Calculated properties

Task: estimate the r2SCAN0 result for trigonal Ho2CN2O2 [P-3m1, no. 164].
Answer: largest single-site spin moment (m_max) 3.964 μ_B

Q: What does HISS give for a (100)-oriented tetragonal Sn5AuSb4 surface [I4/mmm, no. 139] (6.4 Å thick) (remark: doubtful: it includes the strain energy of another functional's geometry)?
A: The γ_surf is 0.50 J/m².

Q: What does DFT-r2SCAN give for a neutral H interstitial defect in orthorhombic Ru5La2Si4 [Fmmm, no. 69] (33-atom cell, chemical potentials of the pure elements)?
A: The formation energy is -0.49 eV.

Task: estimate the DFT-r2SCAN result for a neutral B interstitial in Mg2Ga [R32] (24-atom cell).
Answer: density of states within about 0.4 eV of the Fermi energy 0.350 states/eV per atom

Task: estimate the DFT-r2SCAN result for a neutral Sc vacancy (site 3 of 3) in triclinic Sc3PTe [P-1, no. 2] (30 atoms per supercell).
Answer: average outward breathing displacement of the defect's nearest neighbours -0.012 angstrom and max. displacement of host atoms 0.150 angstrom

Q: What does BLYP give for a N-on-B substitution in tetragonal NiCr2B2 [P4/mbm, no. 127] (1 out of 16) (remark: doubtful: it includes the strain energy of another functional's geometry)?
A: The substitution energy E_sub is 1.91 eV.

Task: estimate the DFT-r2SCAN result for a neutral N vacancy in GaN [P42/mnm] (32-atom cell, Ga-rich).
Answer: formation energy 3.05 eV

Q: What does r2SCAN+SOC give for La4AuAg2Ga [R-3m]?
A: The computed electronic band gap is 0.00 eV.

Q: What does DFT-HSE06 give for the (100) surface of KAlTi2O6 [C2/c] (8.4 Å film)?
A: The valence band maximum below the vacuum level is 5.60 eV.

Q: What does PET-OMat-S (machine-learned potential) give for a neutral Si vacancy (site 3 of 4) in SnGeSi4 [P-3m1] (36-atom cell, from the pure elements)?
A: The formation energy is 2.85 eV.

Task: estimate the DFT-r2SCAN result for a Nb-on-Ti substitution in orthorhombic CoTiAs [Pnma, no. 62] (1 out of 8).
Answer: substitution energy E_sub 0.85 eV

Q: What does MS-PBEl give for a neutral Mo vacancy (site 2 of 2) in Ti4Mo3Al9 [P4/mmm] (32-atom cell, from the pure elements) (remark: doubtful: it includes the strain energy of another functional's geometry)?
A: The formation energy is 1.39 eV.

Q: What does DFT-HSE06 give for La6Ge3I5 [P-1]?
A: The density of states within about 0.4 eV of the Fermi energy is 0.208 states/eV per atom.

Task: estimate the HSE06+D3(BJ) result for monoclinic VRbOBr4 [C2, no. 5] (remark: doubtful).
Answer: computed largest spacing between adjacent energy levels near the Fermi level 1.945 eV

Q: What does DFT (LDA) give for a neutral Pd vacancy (next to 4 Cu, 6 Pd and 4 Zn) in Pd3CuZn2 [P4/mmm] (24-atom cell)?
A: The density of states within about 0.4 eV of the Fermi energy is 0.297 states/eV per atom.

Q: What does DFT-r2SCAN give for a (110)-oriented tetragonal CuPtCo surface [P4mm, no. 99] (5.7 Å thick)?
A: The density of states within about 0.2 eV of the Fermi energy is 0.757 states/eV per atom, the DOS spin polarization near E_F is -46.52 % and the largest single-site spin moment (m_max) is 2.182 μ_B.